Calculated properties

chalcopyrite silver selenogallate in I-42d, copper replacing gallium, substitution level 1/8 by r2SCAN -> ΔE_sub 2.15 eV
Y-Nb-Ir compound Y2NbIr3 in P63/mmc, tantalum replacing niobium, substitution level 1/6 by PBEsol -> ΔE_sub -0.22 eV
Cu3SbS4 in Pmn21, indium replacing copper (site 2 of 2), substitution level 1/12 by SOGGA (remark: doubtful: it includes the strain energy of another functional's geometry) -> ΔE_sub -0.22 eV
Nb5Si3 in Fmmm, Mg substituting for Si (9-fold site), 1 in 12 by SevenNet-0 (machine-learned potential) -> ΔE_sub 3.24 eV
cesium vanadium nitride (CsVN2) in Fd-3m, tantalum replacing vanadium, substitution level 1/8 by MS-B86bl (remark: doubtful: it includes the strain energy of another functional's geometry) -> ΔE_sub -0.54 eV
β-PbO2 in P42/mnm, S substituting for O, 1 in 16 by MACE-MPA-0 (machine-learned potential) -> ΔE_sub 1.98 eV
Ga6Al2NP7 in R3m, tellurium replacing phosphorus (site 3 of 7), substitution level 1/21 by r2SCAN -> ΔE_sub 1.34 eV
Ti3AlC in Pm-3m, Ge substituting for Ti, 1 in 24 by r2SCAN+SOC -> ΔE_sub 3.13 eV
ordered Si0.5Ge0.5 in Pmm2, magnesium replacing silicon (site 3 of 5), substitution level 1/16 by LDA (remark: doubtful: it includes the strain energy of another functional's geometry) -> ΔE_sub 1.59 eV
SnGeSe3 in P-31m, antimony replacing tin, substitution level 1/6 by HSE06 (remark: doubtful: it includes the strain energy of another functional's geometry) -> ΔE_sub 0.13 eV
Ge7SSe3Te3 in Cm, aluminum replacing germanium (site 2 of 7), substitution level 1/28 by HSE06 (remark: doubtful: it includes the strain energy of another functional's geometry) -> ΔE_sub -0.20 eV
ordered Hg0.2Zn0.8S0.2Se0.8 in R3m, phosphorus replacing selenium (site 1 of 4), substitution level 1/12 by PET-OMat-S+D3(BJ) (machine-learned potential) -> ΔE_sub 1.58 eV
hafnium tungsten silicide (HfWSi) in Pnma, potassium replacing hafnium, substitution level 1/8 by r2SCAN -> ΔE_sub 5.65 eV
yttrium manganese aluminum silicide (Y3MnAl3Si2) in P-62m, scandium replacing yttrium, substitution level 1/9 by HSE06 (remark: not the ground state; doubtful) -> ΔE_sub 0.30 eV
MgCdZn2Te4 in Amm2, Cu substituting for Zn, 1 in 8 by HSE06 (remark: doubtful: it includes the strain energy of another functional's geometry) -> ΔE_sub 1.62 eV
silver mercury gallium sulfide (AgHg2GaS4) in I-42m, copper replacing silver, substitution level 1/4 by HSE06 (remark: doubtful: it includes the strain energy of another functional's geometry) -> ΔE_sub -0.10 eV
InGa3Al2N6 in P31m, O substituting for N (next to 1 Al and 3 Ga), 1 in 18 by MACE-MPA-0 (machine-learned potential) -> ΔE_sub -2.04 eV
magnesium manganese oxide (Mg2MnO3) in Immm, aluminum replacing manganese, substitution level 1/6 by optPBE-vdW (remark: doubtful: it includes the strain energy of another functional's geometry) -> ΔE_sub -1.13 eV
Mo3S3Se2Te in P3m1, antimony replacing tellurium, substitution level 1/4 by vdW-DF2 -> ΔE_sub 0.72 eV
AlB2-type NbB2 in P6/mmm, Re substituting for Nb, 1 in 8 by PET-OMat-S (machine-learned potential) -> ΔE_sub 2.77 eV
orthorhombic strontium tin oxide in Pnma, yttrium replacing strontium, substitution level 1/8 by vdW-DF3-opt1 (remark: doubtful: it includes the strain energy of another functional's geometry) -> ΔE_sub -0.84 eV
zinc aluminum tin nitride (ZnAl2SnN4) in Pm, indium replacing tin, substitution level 1/4 by r2SCAN -> ΔE_sub 1.01 eV
Ba2ScAsO6 in Fm-3m, tin replacing arsenic, substitution level 1/4 by optB88-vdW (remark: doubtful: it includes the strain energy of another functional's geometry) -> ΔE_sub 0.09 eV
calcium tungsten oxide (Ca2WO5) in C2, silver replacing calcium, substitution level 1/8 by PBEsol (remark: doubtful: the cell isn't fully relaxed) -> ΔE_sub 7.28 eV